Simulation summary

We ran dielectric-dependent PBE0 on the a-Sc0.5Si0.5O1.27N0.32/GaN heterojunction (remark: a learned potential made the glass) and found that its computed insulator gap is 5.877 eV. We ran dielectric-dependent PBE0 on the a-Mg2Ta2O7/4H-SiC heterojunction (remark: a learned potential made the glass) and found that its computed insulator gap is 6.293 eV. When the a-Zr0.9Mg0.1O1.9/1L MoS2 heterojunction is calculated with dielectric-dependent PBE0 (remark: a learned potential made the glass; this method failed its lab check), the computed insulator gap is 5.519 eV. We ran dielectric-dependent PBE0 on the a-Hf0.6P0.4O1.6N0.4/4H-SiC heterojunction (remark: a learned potential made the glass) and found that its computed insulator gap is 6.226 eV.